formula  symmetry  system  method  remark  result
reaction (CH₃)₃CNH₂* → CH₃C(CH₂)(CH₃)NH₂* + H* on Ru(0001) precovered with 1.3 hfac per nm²  -  1.59 nm² cell, hfac: hexafluoroacetylacetonate  RPBE//rev-vdW-DF2  -  forward barrier Ea,fwd, referenced to the adsorbed reactant 0.69 eV
α-cristobalite SiO2(101) with 4.9 single silanols per nm²  -  band of the rock of CH3 bonded to Si (the highest in wavenumber of 3 such; 3 modes per cell) at the reacting site before the step O-SiMe3* + WF6 → O-WF5* + SiMe3F (earlier: SiMe3(NMe2) binds at O-H and loses NMe2 as HNMe2), 1.6 nm² cell  GGA-PBEsol  not checked against measurements; rough, from few k-points  integrated IR absorption intensity per cell, summed over both in-plane polarisations 390 km/mol
bare tetragonal SrTiO3(001), SrO-ended  -  ordered monolayer of the thiol C18H38S (R-SH → RS* + H*, R = octadecyl, H* on a surface anion), 4.95 molecules per nm², 3 per cell  BEEF-vdW on rev-vdW-DF2 geometries  this kind of calculation missed its lab check; such changes were mostly too negative; protons moved, so the layer isn't quite the equation's product  Φ_coated − Φ_uncoated (step in E_vac at zero band bending) 2.01 eV
gas-phase formation of SiCl₃OCH₂CH₃ and H₂ from SiHCl₃ and CH₃CH₂OH by protonolysis  -  -  ωB97X-D3(BJ)  -  bond length d_H-H (new bond in product 2) 0.76 Å; MBO(H–H) for the new bond in product 2 1.00
H3Si-N(CH3)2 adsorbed on the bare (110) surface of RuO₂  -  coverage 0.85 per nm², reacted: split into SiC2H7N (on O and Ru), H (on O) and H (on Ru), 2 Si-H bonds opened  rev-vdW-DF2  the same calculation in r2SCAN+rVV10 missed its lab check; other products may be lower  reactive adsorption energy from the gas (negative if exothermic) -4.39 eV
gaseous IrI2  -  name: iridium diiodide  G0W0@ωB97X-D3(BJ)//ωB97X-D3(BJ)  not checked against measurements  negative of the energy of occupied level 7 relative to vacuum, counted from the highest, degenerate levels grouped 10.8 eV; negative of the energy of occupied level 8 relative to vacuum, counted from the highest, degenerate levels grouped 10.8 eV; negative of the energy of occupied level 9 relative to vacuum, counted from the highest, degenerate levels grouped 11.1 eV; negative of the energy of occupied level 10 relative to vacuum, counted from the highest, degenerate levels grouped 11.8 eV; negative of the energy of occupied level 11 relative to vacuum, counted from the highest, degenerate levels grouped 12.8 eV; negative of the energy of occupied level 12 relative to vacuum, counted from the highest, degenerate levels grouped 13.2 eV
amorphous gallium zinc oxide with an atomic Ga:Zn ratio of 1:2  -  O atom (neighbours Zn at 1.91 Å (which has 4 O), Zn at 1.92 Å (4 O), Zn at 1.99 Å (4 O), Zn at 2.05 Å (4 O); 3.51 Å from the defect) at an O vacancy holding one H (charge +1; as H on metal; the missing O was bonded to 1 Ga and 3 Zn; nearest metals Ga at 1.8 Å, Zn at 2.0 Å, Zn at 2.3 Å, Zn at 3.1 Å and Ga at 3.4 Å)  HSE06 on r2SCAN geometries  such values missed their lab check; a learned potential made the glass; includes a lasting rearrangement of the glass  ¹⁷O NMR quadrupolar coupling parameter C_Q 1.85 MHz; electric field gradient asymmetry parameter 0.75
W(110)-(2×1)-O with O in threefold hollows at half-monolayer coverage  -  band of the antisymmetric deformation of CH3 bonded to Si (6 modes per cell) at the reacting site after the step SiMe3(NMe2) → SiMe3* + NMe2*, 1.1 nm² surface cell  rev-vdW-DF2  not checked against measurements; the product may have lower forms  IIR per cell (E ⊥ surface) 6.1 km/mol
gaseous TiCl3(NHtBu)  -  name: (tert-butylamido)trichlorotitanium  binary-encounter-Bethe (BEB) theory on G0W0 levels//ωB97X-D3(BJ)  not checked against measurements  electron-impact total ionization cross section (TICS) at 70 eV 27.4 Å²; electron-impact total ionization cross section (TICS) at 100 eV 26.5 Å²; electron-impact total ionization cross section (TICS) at 200 eV 20.9 Å²; electron-impact total ionization cross section (TICS) at 500 eV 12.2 Å²; electron-impact total ionization cross section (TICS) at 1000 eV 7.35 Å²
HCl-treated MoO₃(010) (alpha phase, bare before treatment, 1.5 molecules adsorbed per nm²)  -  1.29 nm² supercell  HSE06//r2SCAN+rVV10  the slab may be too thin  valence band edge of the top half of the slab, referenced to the vacuum level -9.04 eV; E_LUMO − E_vac for the upper half of the slab -6.35 eV
amorphous indium gallium oxide with an atomic In:Ga ratio of 3:1  -  O atom (bonded to 1 In and 2 Ga; 3.18 Å from the defect) at an O vacancy (charge +2; the missing O was bonded to 2 In and 1 Ga; nearest metals Ga at 2.1 Å, In at 2.5 Å, In at 2.7 Å, In at 3.1 Å and In at 3.2 Å)  r²SCAN  such values missed their lab check; a learned potential made the glass  ¹⁷O NMR quadrupolar coupling parameter C_Q 5.46 MHz; electric field gradient asymmetry parameter 0.17
TiN(001)–amorphous SiO₂–TiN(001) junction with O added at an areal density of 1.7 nm⁻²  -  Ti atom (bonded to 5 N at 2.06 to 2.15 Å and 1 O at 2.12 Å; bonded to the added O; 2.2 Å into the electrode from the electrode's outer plane) at O on N's site (in the electrode's outer plane) in a stack  LAK ΔSCF on r2SCAN geometries  atoms' shifts narrowly missed their lab check; one small model of the interface  Ti 2p core-level shift (CLS) referenced to the same atom in the defect-free cell 0.04 eV
Ge in place of one Si atom 2.1 Å below the Sc-terminated ScSi(010) surface  -  axes c < a < b  r2SCAN+rVV10 on rescaled rev-vdW-DF2 geometries  the same calculation in rev-vdW-DF2 missed its lab check on pure metals; run without spin, though it may be magnetic; reference state: run without spin, though it may be magnetic  energy change on moving the impurity to this site from an equivalent site 5.4 Å below the surface 0.00 eV
aqueous Si(OH)F₂-OSiH₃ + H₃PO₄ reaction (Si–O cleavage, SiO₂ cluster model)  -  extra explicit waters: 2, etchant: 1 M, mechanism: associative  r2SCAN-D4/SMD//B3LYP-D4  this method missed its lab check  free energy of the pre-reaction complex with respect to the isolated reactants at 25 °C 2.4 kJ/mol; free energy of the Si–O bond-forming transition state TS1 relative to the isolated reactants at 25 °C 21.5 kJ/mol; Gibbs energy change from the separated reactants to the first intermediate (adduct) at 25 °C 9.1 kJ/mol; Gibbs free energy of the second intermediate (adduct) relative to the separated reactants at 25 °C 41.9 kJ/mol; G_rel of the product complex (25 °C, reference: infinitely separated reactants) 25.5 kJ/mol
zinc blende polymorph of Al₀.₆₇Sc₀.₃₃N with an anion-site As fraction of 8.33%  -  zero stress, one Al₃₂Sc₁₆N₄₄As₄ special quasirandom structure (SQS)  LDA  the same calculation in HSE06 missed its lab check  theoretical energy band gap (counting any defect levels) 1.27 eV
monoclinic HfO₂  P2₁/c, no. 14  Si-on-Hf substitution neighboring a Mg-on-Hf substitution, charge -1, spin 1/2, about C1 symmetry, nucleus: Hf with 7 O at 2.00 to 2.26 Å, 2.2 Å from the atom with the most spin  HSE06  this charge is never the stable one; the isotropic part lacks core polarization  ¹⁷⁷Hf Fermi contact hyperfine interaction -21.1 MHz; ¹⁷⁷Hf anisotropic hyperfine parameter b (A∥ = a + 2b) -0.66 MHz
Rh(acac)(cod)–purge–Al(CH₃)₃–purge sequence for thermal ALD of Rh on Rh(100)  -  doses: 10 Pa for 2 s then 100 Pa for 10 s, with 5 s purges, acac: acetylacetonate, cod: 1,5-cyclooctadiene  a mean-field microkinetic model on optB88-vdW//rev-vdW-DF2 (worse than guessing on published processes)  this model missed its lab check; the model has no sink for the precursor's carbon, so any that stays limits growth; no growth of Rh, with solid C favoured; that may be false, as this functional puts deposition too far uphill  net Rh GPC at 100 °C 0.00 atoms/nm²; net Rh GPC at 200 °C 0.00 atoms/nm²; net Rh GPC at 300 °C 0.00 atoms/nm²; net Rh GPC at 400 °C 0.00 atoms/nm²
Mo  Im-3m, no. 229  Ni replacing Mo at a ⟨100⟩ dislocation of edge character, b = ⟨100⟩, line direction ⟨011⟩, slip plane (011), defect spacing of 8.9 Å along the line  GGA-PBEsol  -  shortest bond length of Ni at the dislocation core 2.47 Å; Loewdin partial charge of the nickel atom at the dislocation core 0.43 e; core-centre distance of the minimum-energy site 1.8 Å; ΔV/V (Voronoi) of its most favorable site in the clean core -6.2 %
reduced-density amorphous InGaZnO₄ (ρ = 5.53 g cm⁻³)  -  O atom (neighbours In at 2.04 Å (which has 4 O), In at 2.13 Å (5 O), In at 2.16 Å (6 O)), defect-free quenched configuration #7, spectral broadening 1 eV, measured ZnO peak used as the energy calibration standard  LAK with a full core hole on r2SCAN geometries  not checked against measurements; a learned potential made the glass  O K-edge σ_abs at peak 1 of 6 0.71 Mb; O K-edge XAS intensity at the top of peak 2 of 6 (as a cross section) 0.74 Mb; photoabsorption cross-section σ at the 3rd of 6 O K-edge peaks 0.62 Mb; peak absorption cross section σ_peak at the oxygen K edge (4th peak out of 6) 0.63 Mb; peak absorption cross section σ_peak at the oxygen K edge (5th peak out of 6) 0.44 Mb; peak absorption cross section σ_peak at the oxygen K edge (6th peak out of 6) 0.46 Mb
clean silicon (111) surface with its 2×2 adatom–rest-atom reconstruction  -  C atom (bonded to 3 H and Si; C-Si 1.85 Å; one of 2 alike) of intact adsorbed SiMe3(NMe2), surface coverage 0.65 nm⁻²  r2SCAN ΔSCF on r2SCAN+rVV10 geometries  its lab check passed, but had no case like this; the real surface's full reconstruction is left out  C 1s binding energy (referenced to the vacuum level of the adsorbate-free surface, calibrated to one measured line) 289.80 eV
LuSi  Cmcm, no. 63  interstitial Cl atom  RPBE  not checked against measurements  ΔEf relative to the most stable Cl site (Si-rich limit set by E_f = 0 for a native defect) 0.88 eV
clean RuAl(110) surface  -  ordered monolayer of the sulfonic acid C4H10O3S (R-SO3H → RSO3* + ½ H2, R = butyl)  BEEF-vdW on rev-vdW-DF2 geometries  not checked against measurements; r2SCAN+rVV10's magnetism here may be an artefact; a small difference, which magnifies errors  grafting energy per additional molecule between grafting densities of 3.19 and 3.99 nm⁻² (negative = favourable) -2.1 eV
the reaction CoCl2* → CoCl* + Cl* on Co/Si-terminated CoSi(100) precovered with 8.5 Cl per nm²  -  1.17 nm² cell  RPBE//rev-vdW-DF2  the surface itself rearranges; the layer rearranges into a higher form than its reference, and a lower one may exist; an adsorbed state may be short-lived; the barrier may be too high, as the path starts above the reactants' lowest state; only an estimate, as no saddle converged; the reactant is unbound in this method, so this means little  forward barrier Ea,fwd, referenced to the adsorbed reactant 1.32 eV
ordered GeSe₀.₂₅S₀.₇₅  P-1, no. 2  interstitial As atom, ordered alloy  DD-RSH-CAM  a lower state may be missing; this method missed its lab check  transition level ε(+3/+1) measured from the VBM 0.34 eV; transition level ε(+3/+1) measured down from the CBM 1.23 eV; transition level ε(+1/-1) measured from the VBM 0.42 eV; transition level ε(+1/-1) measured down from the CBM 1.15 eV
cubic BN (F-43m) with Ge at 1.56% of the B positions and a dopant density of 1.3 × 10²¹ /cm³  -  host at its undoped r2SCAN lattice constants, with an ordered array of neutral impurities  r²SCAN  not checked against measurements  (EF − E_CBM)_SOC − (EF − E_CBM)_noSOC for the rigid-band pristine host with the same number of electrons 0.000 eV
ordered Hf₀.₅Zr₀.₅O₂  Pc, no. 7  W-on-Hf substitution neighboring a Mg-on-Hf substitution, polar orthorhombic phase, Hf and Zr in alternate (001) planes, charge -1, spin 1/2, about C1 symmetry, nucleus: O with 2 Zr at 2.13 to 2.22 Å, 1 W at 2.15 Å and 1 Mg at 2.16 Å, 2.15 Å from the atom with the most spin  DD-PBE0 on HSE06 geometries  -  ¹⁷O hyperfine coupling (Axx + Ayy + Azz)/3 -0.80 MHz; anisotropic part b of the ¹⁷O hyperfine interaction (A∥ = a_iso + 2b) -4.38 MHz; Voronoi atomic spin population ρ 0.032 electrons
Zr atom inserted into amorphous Zr₄₁Si₁₁N₄₈  -  starting positions at the largest voids, after relaxation, mean over sites  r²SCAN  not checked against measurements; a learned potential made the glass; the glass settled further at some sites  heat of solution relative to bulk Zr -0.48 eV
GaAlAs₂:Si (P-4m2, 12.5% of Ga sites, [Si] = 1.4×10²¹ cm⁻³)  -  periodically doped ordered alloy, neutral impurities, r2SCAN cell parameters from before doping, excluding SOC  LAK on r2SCAN geometries  not checked against measurements  number of free electrons per dopant atom 1
OH-terminated amorphous Al₂O₃ (7.2 OH nm⁻²)  -  Zr atom (in C11H24N3Zr; bonded to 3 N and 5 C, and to O of the surface) of reacted ZrCp(NMe2)3 (turned into C11H24N3Zr (with H from the slab, on O)), surface coverage 0.45 nm⁻²  HSE06 ΔSCF on r2SCAN+rVV10 geometries  not checked against measurements; one small patch, and a learned potential made the glass; the surface is metastable, as it has a lower form; other products may be lower; less sure for a transition metal in a compound  ΔEB Zr 3d5/2 relative to ZrCp(NMe2)3 in the gas phase, Zr with 3 N and 5 C neighbours 0.88 eV
surface reaction SiCl₄* → SiCl₃* + Cl* on silicon-terminated Mo₃Si(110) precovered with 3.7 PF₃/nm²  -  supercell area of 1.35 nm²  harmonic transition-state theory on r2SCAN+rVV10//rev-vdW-DF2  the same calculation in rev-vdW-DF2 missed its lab check on clean surfaces' barriers; a lower path may have been missed; DFT didn't follow the whole path; may be too fast, as any rise to the separated fragments isn't counted  200 °C forward rate constant, log10(k/s⁻¹) 2.4; 300 °C forward rate constant, log10(k/s⁻¹) 4.0; 400 °C forward rate constant, log10(k/s⁻¹) 5.2; log10 of the reactive sticking coefficient at 300 °C, neglecting site blocking by the layer -7.1
amorphous In-Zn oxide (In:Zn = 5:1)  -  In atom (bonded to 6 O; 3.73 Å from the defect) at an O vacancy holding two H (charge +2; as one H on metal and a hydroxyl; the missing O was bonded to 2 In and 1 Zn; nearest metals Zn at 1.8 Å, In at 2.2 Å, In at 2.5 Å, In at 3.4 Å and In at 3.4 Å)  HSE06 on r2SCAN geometries  such values missed their lab check, which had only other elements; a learned potential made the glass; the sign means little, as η is near 1  quadrupole coupling constant C_Q of ¹¹⁵In 177 MHz
zinc-blende Si₀.₅Ge₀.₅  -  Si vacancy neighboring a Ga-on-Si substitution, an ordered alloy, charge 0, spin 1/2, about C1 symmetry, nucleus: Si with 4 Ge at 2.39 to 2.42 Å, 6.0 Å from the atom with the most spin  DD-PBE0 on HSE06 geometries  -  Voronoi atomic spin population ρ 0.025 electrons